Calculated properties

unsupported (010) nanosheet comprising 6 cationic layers of m-HfO2 (P21/c), 2 O removed per 26 Å² of each surface, with 2 F added in place of each | r2SCAN+rVV10 (remark: not checked against measurements) | ECoN in cation layer 1 from the surface (mean of both sides): 6.5 | ECoN in cation layer 2 from the surface (mean of both sides): 6.75 | ECoN in cation layer 3 from the surface (mean of both sides): 6.8
a free-standing (001) film of 6 cation layers cut from monoclinic (P21/c) Hf0.5Zr0.5O2, Hf and Zr in alternate planes, at +3% biaxial strain, bare | r2SCAN+rVV10 (remark: not checked against measurements) | ECoN in cation layer 1 from the surface (mean of both sides): 4.85 | ECoN in cation layer 2 from the surface (mean of both sides): 6.0 | ECoN in cation layer 3 from the surface (mean of both sides): 6.3
free-standing (100) film of 6 cation layers cut from body-centred tetragonal (P42/mnm) AlN, Miller indices referred to a 5.3 × 5.3 × 3.1 Å cell, clean surface | r2SCAN+rVV10 (remark: not checked against measurements) | ECoN in cation layer 1 from the surface (mean of both sides): 3.4 | ECoN in cation layer 2 from the surface (mean of both sides): 3.9 | ECoN in cation layer 3 from the surface (mean of both sides): 4.0
free-standing (10-11) film of 6 cation layers cut from hexagonal (P-3m1) La2O3, Miller indices referred to a 3.9 × 3.9 × 6.1 Å cell, clean surface | r2SCAN+rVV10 (remark: not checked against measurements) | ECoN in cation layer 1 from the surface (mean of both sides): 4.8 | ECoN in cation layer 2 from the surface (mean of both sides): 6.5 | ECoN in cation layer 3 from the surface (mean of both sides): 5.7
T-phase (P42/nmc) ZrO2 (101) film with 5 layers of metal ions and vacuum on both sides, indices based on a 3.6 × 3.6 × 5.2 Å unit cell, Cl substituted for 1 O per 45 Å² on each face, 2 Cl per O removed | r2SCAN+rVV10 (remark: not checked against measurements) | ECoN in cation layer 1 from the surface (mean of both sides): 5.9 | ECoN in cation layer 2 from the surface (mean of both sides): 6.7 | ECoN in cation layer 3 from the surface (mean of both sides): 6.7
substrate-free (-201) film of beta-Ga2O3 (C2/m) made up of 6 cationic layers, Miller indices based on a 12.2 × 3.0 × 5.8 Å unit cell, relaxed in-plane lattice constants, areas taken before relaxation, unpassivated | r2SCAN+rVV10 (remark: not checked against measurements) | ECoN in cation layer 1 from the surface (mean of both sides): 4.6 | ECoN in cation layer 2 from the surface (mean of both sides): 4.7 | ECoN in cation layer 3 from the surface (mean of both sides): 4.9
freestanding (100) film of orthorhombic TiO2 (brookite, space group Pbca) with a thickness of 2 cation layers, Miller indices referred to a 9.2 × 5.4 × 5.1 Å cell, clean surface | r2SCAN+rVV10 (remark: not checked against measurements; the film left that phase as it relaxed, and what it became depends on the search) | ECoN in cation layer 1 from the surface (mean of both sides): 4.3
free-standing θ-Al2O3(001) slab (C2/m) with 6 cation layers, indexed on a 11.8 × 2.9 × 5.6 Å cell, 2×1 cell, with 2 × (O replaced by NH) on each face per 34 Å² cell | r2SCAN+rVV10 (remark: not checked against measurements) | ECoN in cation layer 1 from the surface (mean of both sides): 4.4 | ECoN in cation layer 2 from the surface (mean of both sides): 4.6 | ECoN in cation layer 3 from the surface (mean of both sides): 4.9